{"formula": "magnesium nickel oxide Mg2NiO3", "sg": "P-3m1", "case": "(11-20) facet, 6.0 Å film", "xc": "r2SCAN", "ionization potential [eV]": 4.3}
{"formula": "ZrRb2Cl4Br2(0 1 0) surface", "sg": "C2/m", "case": "10.9 Å film", "xc": "HSE06", "ionization potential [eV]": 7.8}
{"formula": "BeH2", "sg": "I-42d", "case": "(110) surface, 5.6 Å film", "xc": "LDA", "ionization potential [eV]": 7.3}
{"formula": "rutile MgF2", "sg": "P42/mnm", "case": "(110) surface, 16.4 Å film", "xc": "r²SCAN+D4", "ionization potential [eV]": 9.3}
{"formula": "indium aluminum chloride InAlCl6", "case": "S incorporated on the Cl sublattice in a sheet, 1 in 24", "xc": "r2SCAN", "remark": "doubtful", "ionization potential [eV]": 7.8}
{"formula": "PbFCl-type NdSF(1 0 0) surface", "case": "5.8 Å film", "xc": "r2SCAN", "remark": "doubtful: the cell isn't fully relaxed", "ionization potential [eV]": 5.5}
{"formula": "Ga3As2Sb(10-10) surface", "sg": "P31m", "case": "6.2 Å film", "xc": "rSCAN", "ionization potential [eV]": 5.5}
{"formula": "KN3", "sg": "R-3m", "case": "(11-20) surface, 4.1 Å film", "xc": "r2SCAN", "ionization potential [eV]": 5.3}
{"formula": "2H-cadmium(II) iodide", "case": "nanosheet, 3 layers", "xc": "r²SCAN+rVV10", "ionization potential [eV]": 6.6}
{"formula": "In2SSe2", "case": "nanosheet", "xc": "HSE06", "ionization potential [eV]": 6.8}
{"formula": "Rb2CaBr4", "sg": "C2/m", "case": "(010) surface, 10.8 Å film", "xc": "LDA", "ionization potential [eV]": 6.2}
{"formula": "AcAt3(0001) surface", "sg": "P63/m", "case": "12.3 Å film", "xc": "r2SCAN", "ionization potential [eV]": 5.8}